DFT results

## trigonal AlAs3Ga7N5 (P3m1, trigonal), -3% isotropic strain within the (0001) plane
r2SCAN results
computed electronic band gap: 0.0 eV

## Ca3Ag2Al (Cmmm)
HSE06 results
computed electronic band gap: 0.0 eV

## monoclinic Al2HgSe2Te2 (C2, monoclinic)
DD-r2SCANH results
computed electronic band gap: 2.2 eV

## cubic C4CuGaN4 (P-43m, cubic)
HSE06 results
computed electronic band gap: 4.7 eV

## beta-indium(I) chloride
r2SCAN results
computed electronic band gap: 1.4 eV

## monoclinic As2BRb3 (C2/c, monoclinic), +5.4% shear deformation between [001] and [010]
HLE16 results
computed electronic band gap: 2.4 eV

## rhombohedral As2BeK3Rb (R3m, rhombohedral), in the unit cell of K3RbBeP2
r2SCAN+D3(BJ) results
computed electronic band gap: 1.6 eV

## Tl2HSeBr (P21/m)
HSE06 results
computed electronic band gap: 2.3 eV

## orthorhombic Ca3S2SrTe2 (Cmmm, orthorhombic), -1.5% isotropic strain within the (001) plane
HSE06 results
computed electronic band gap: 2.6 eV

## MgCdSSe (P3m1), -1.5% biaxial strain in the (0001) plane, other dimensions held
PBEsol+D3 results
computed electronic band gap: 1.6 eV

## hexagonal CrO2Sn (P63/mmc, hexagonal), (11-20) biaxial strain, ε∥ = +1.5%, ε⊥ = 0
HISS results
computed electronic band gap: 0.0 eV

## cubic Bi3Ga4Sb (P-43m, cubic)
PBEsol results
computed electronic band gap: 0.0 eV